First-principles data

With r²SCAN+rVV10, we obtain for the hydroxylated monoclinic HfO2(001) surface bearing 7.6 bridging OH/nm², after 3.8 OH/nm² were substituted by F (1.05 nm² cell) an avg. Bader partial charge prior to modification, surface Hf binding 1 added F of 2.71 e, a post-modification mean Bader charge of surface Hf bound to 1 added F of 2.72 e, an average initial length of the Hf–O back bonds left unbroken by the modification, for surface Hf atoms that bond to 1 added F of 2.123 Å and a mean bond distance from surface Hf carrying 1 added F to its back-bonded O neighbours, intact bonds, after modification of 2.121 Å.
With r²SCAN+rVV10, we obtain for the initially bare amorphous InGaZnO4 surface after substitution of 2 Br for each of 3.4 O atoms per nm² (1.16 nm² cell) (remark: a rebuilt layer, which a real surface needn't reach; one patch of a glass that a learned potential made) an avg. Bader partial charge prior to modification, surface Ga binding 1 added Br of 1.93 e, a post-modification mean Bader charge of surface Ga bound to 1 added Br of 1.84 e, an average initial length of the Ga–O back bonds left unbroken by the modification, for surface Ga atoms that bond to 1 added Br of 1.866 Å and a mean bond distance from surface Ga carrying 1 added Br to its back-bonded O neighbours, intact bonds, after modification of 1.881 Å.
With RPBE//r²SCAN+rVV10, we obtain for the reaction O-AlCl2* + H2O + H2O → O-AlCl(OH)* + HCl + H2O (co-reactant's ligand exchange; following O-H* + AlCl3 → O-AlCl2* + HCl; the grafted Al is bonded to one O and one OH of the surface) on hydroxylated (101) surface of α-cristobalite SiO2, 4.9 OH nm⁻², all single silanols (1.63 nm² cell) (remark: r2SCAN+rVV10 missed its lab check on barriers; a lower path may exist; the saddle covers only part of the step) an activation energy from the adsorbed state of 1.72 eV, an energy of the transition state above the separated reactants of 0.55 eV, a backward barrier from the adsorbed products of 0.69 eV and an overall reaction barrier, maximum energy rise from any state to a subsequent state, including product desorption of 1.72 eV.
Calculations on the band of the rock of SiH3 bonded to Ge (2 modes per cell) at the reacting site before the step SiH3* → SiH* + H2(g) (at two bonded surface atoms (Ge-SiH3 and Ge-H)) on otherwise H-terminated Si(110) (1.3 nm² cell) with r²SCAN+rVV10 yield an intensity-weighted average harmonic wavenumber of 511 cm-1 and a harmonic wavenumber ν̃ of the deuterated analogue (D instead of H) of 380 cm-1.
Calculations on BH3 adsorbed on Ru(0001) with rev-vdW-DF2 yield a zero-point energy change on adsorption (ΔZPE) of 0.04 eV, a Bader charge on the adsorbate (net) of -0.28 e, an adsorbate-induced work function change, one adsorbate per 1.02 nm² of -0.19 eV and an ω_max of the adsorbate (harmonic) of 1837 cm-1.
With r²SCAN, we obtain for a N interstitial (N_{i}) in ordered Hf0.5Zr0.5O2 (Pc, no. 7) (polar orthorhombic phase, Hf and Zr in alternate (001) planes, charge -3, on the O site with 2 Zr at 2.04 to 2.16 Å and 1 Hf at 2.13 Å) (remark: such values missed their lab check, which had only other elements; metastable, as the same atoms form a lower defect) an initial-state Zr 3d ΔBE referenced to the defect-free host (1 atom, distance to defect center 1.8 Å, algebraic minimum over 2 nonequivalent sites at that distance) of -0.72 eV, an initial-state chemical shift of the zirconium 3d binding energy, referenced to the perfect lattice, for the atom with the higher value of 2 distinct kinds lying 1.8 Å from the centre of the defect of -0.62 eV and an initial-state Zr 3d BE shift vs. pristine bulk (one atom, 3.3 Å from defect center) of -0.34 eV.
Calculations on the gas-phase reaction TaCl3 → TaCl2 + Cl with a collision-limit estimate on PBE0-D3(BJ) (remark: not checked against measurements; a ground state's spin is unsure) yield a common logarithm of an upper bound on the high-pressure-limit rate constant in s⁻¹ at 200 °C of -33.6, a common logarithm of an upper bound on the high-pressure-limit rate constant in s⁻¹ at 300 °C of -24.8 and a common logarithm of an upper bound on the high-pressure-limit rate constant in s⁻¹ at 400 °C of -18.7.
Calculations on a Ga atom (neighbours O at 1.86, 1.88, 1.91, 2.02 and 2.06 Å; nearest metal Ga at 2.90 Å; 4.49 Å from the defect) at an O vacancy holding one H (charge 0; as H on metal; the missing O was bonded to 3 Ga; nearest metals Ga at 1.4 Å, Ga at 1.8 Å, Ga at 2.6 Å, Ga at 3.4 Å and Ga at 3.5 Å) in non-crystalline Ga2O3 with HSE06 on r²SCAN geometries (remark: not checked against measurements; a learned potential made the glass; this method's Ga and In couplings were 30 to 70% too small in two measured radicals; the isotropic part lacks core polarization; this form is never the stable one in HSE06) yield an isotropic hyperfine parameter for ⁶⁹Ga of 31.7 MHz, a ⁶⁹Ga principal hyperfine coupling (smallest in magnitude) of 28.1 MHz, a principal ⁶⁹Ga HFCC (middle in magnitude) of 28.8 MHz and a largest-magnitude principal value of the ⁶⁹Ga hyperfine tensor of 38.1 MHz.
Calculations on CH2CHCH2 adsorbed on Co/Si-terminated CoSi(100) precovered with 15.4 Si per nm² (1.17 nm² cell) with RPBE//rev-vdW-DF2 (remark: the same calculation in rev-vdW-DF2 missed its lab check on clean surfaces; the surface itself rearranges; the layer rearranges into a higher form than its reference, and a lower one may exist) yield a formation energy referenced to gas-phase CH4 and H2 of 2.63 eV and an adsorption energy penalty vs. the clean surface (positive = weaker binding) of -0.27 eV.
Calculations on the H–O complex (H_{i}–O_{i}) in c-indium sesquioxide (charge +1, C1 symmetry, local vibrational mode: the 3rd highest of 4, a bend or wag of H across its bond to O) with r²SCAN yield a kinetic energy distribution (KED) fraction for the H atom in the defect of 0.92, a fraction of the mode's kinetic energy on one O atom 1.02 Å from the defect H atom of 0.04, a fraction of the mode's kinetic energy on one O atom 1.48 Å from the defect O atom of 0.02 and a displacement angle θ relative to ⟨111⟩ (defect H) of 2 °.
Calculations on an ordered monolayer of the thiol C6H6S (R-SH → RS* + ½ H2, R = phenyl) on bare Mo(110) surface with BEEF-vdW on rev-vdW-DF2 geometries (remark: this kind of calculation missed its lab check) yield a packing density with the lowest energy per molecule among 3.58, 4.09 and 4.77 of 4.09 molecules/nm².
Calculations on zinc blende GaN with Zn on 16.7% of the cation sites and Hf on 16.7% of the cation sites (stress-free, one quasi-random Ga32Zn8Hf8N48 cell) with r²SCAN+rVV10 yield a mean net Bader charge of Ga of 1.64 e, a mean net Bader charge of Hf of 2.31 e, a mean net Bader charge of Zn of 1.09 e and a mean net Bader charge of N of -1.66 e.
With RPA@PBEsol//r²SCAN+rVV10, we obtain for F(ads) on bare W(110), atomic adsorption (coverage 0.88 per nm²) (remark: not checked against measurements) an adsorption energy E_ads (negative = exothermic) of -4.23 eV.
Calculations on h-BN-like AlN with 27.1% Sc substitution on the cation sublattice, layers constrained to be planar (clamped to the wurtzite phase's (0001) plane at -1% biaxial strain, one quasi-random Al35Sc13N48 cell) with r²SCAN (remark: not checked against measurements) yield an energy difference from the wurtzite film, E − E_film(wurtzite) of 357.1 meV per formula unit.
Calculations on a N interstitial (N_{i}) in wurtzite zinc(II) oxide (charge +2, spin 1/2, about Cs symmetry, nucleus: Zn with 3 O at 1.92 to 1.93 Å, 2.92 Å from the atom with the most spin, mean of 2 alike) with PBEsol on HSE06 geometries (remark: this charge is never the stable one; the isotropic part lacks core polarization) yield a ⁶⁷Zn isotropic hyperfine interaction A_iso of 7.10 MHz and an axial component (A∥ − A_iso)/2 of the ⁶⁷Zn hyperfine tensor of 0.82 MHz.
With optB88-vdW//rev-vdW-DF2, we obtain for the adsorbate reaction H2* + Cl* ⟶ HCl* + H* on the (111) surface of iridium (remark: not checked against measurements) a surface reaction energy ΔE, each adsorbate in its own cell of 0.23 eV.